At the r2SCAN+rVV10 level, Pd_5 cluster adsorbed on Ir(111) (putative global minimum, unreacted with the surface) (remark: this method missed its lab check; this method wrongly makes the bulk metal magnetic) shows an energy per atom relative to the bulk metal of 0.16 eV.
At the PBEsol level, Zn6 cluster on freestanding monolayer MoS2 with one in 16 top S atoms missing (putative global minimum, unreacted with the surface) (remark: the same calculation in r2SCAN+rVV10 missed its lab check; a larger cell may hold a lower, longer shape) shows an energy per atom relative to the bulk metal of 0.68 eV and a binding energy per atom against free atoms (positive if bound) of 0.91 eV.
At the PBEsol level, a 4-atom Nb cluster on bare GaN(10-10) (lowest form found, unreacted with the surface) (remark: the same calculation in r2SCAN+rVV10 missed its lab check; the flat form isn't level) shows an energy per atom relative to the bulk metal of 1.68 eV.
At the rev-vdW-DF2 level, Pt_3 supported on β-Si3N4 (10-10) with 4.5 NH2 per nm² and 4.5 NH per nm² (putative global minimum, unreacted with the surface) (remark: the same calculation in r2SCAN+rVV10 missed its lab check; may include a change of the surface itself) shows an energy per atom relative to the bulk metal of 1.94 eV.
According to RPBE, a 3-atom Pd cluster on TiN(111), with a full layer of F in the places of the next N (lowest form found, unreacted with the surface) (remark: the same calculation in r2SCAN+rVV10 missed its lab check; rests on an intact structure that is metastable against reacting with the surface; this method wrongly makes the bulk metal magnetic; an idealized termination) has an energy per atom relative to the bulk metal of 2.03 eV.
At the r2SCAN+rVV10 level, a 6-atom Mg cluster on bare Si(100), with buckled dimers (p(2×2)) (lowest form found, unreacted with the surface) (remark: this method missed its lab check) shows an energy per atom relative to the bulk metal of -0.35 eV, a binding energy per atom against free atoms (positive if bound) of 2.16 eV, an energy to split into adsorbed clusters of 4 and 2 atoms of 0.01 eV and an energy to split into adsorbed clusters of 3 and 3 atoms of 0.62 eV.
At the r2SCAN+rVV10 level, a 2-atom Zn cluster on bare tetragonal W2N(001), of the β-Mo2N type (lowest form found, unreacted with the surface) (remark: this method missed its lab check; the slab's magnetism may be an artefact; the surface is metastable, as it has a lower form) shows an energy per atom relative to the bulk metal of -0.19 eV and a binding energy per atom against free atoms (positive if bound) of 1.87 eV.
At the r2SCAN+rVV10 level, the clean α-MoO3(010) surface with an adsorbed Co_3 cluster (putative global minimum, unreacted with the surface) (remark: this method missed its lab check; may include a change of the surface itself; an atom lies within the surface; the reference is hcp Co, though this method puts fcc lower) shows an energy per atom relative to the bulk metal of 1.01 eV.
According to RPBE, a 2-atom palladium nucleus on the clean distorted cubic TaN(100) surface (putative global minimum, unreacted with the surface) (remark: the same calculation in r2SCAN+rVV10 missed its lab check; this method wrongly makes the bulk metal magnetic; a soft, vacancy-free slab, unlike the real crystal) has an energy per atom relative to the bulk metal of 0.50 eV.
According to rev-vdW-DF2, Nb_4 cluster on monolayer MoTe2 (putative global minimum, unreacted with the surface) (remark: the same calculation in r2SCAN+rVV10 missed its lab check) has an energy per atom relative to the bulk metal of 2.77 eV.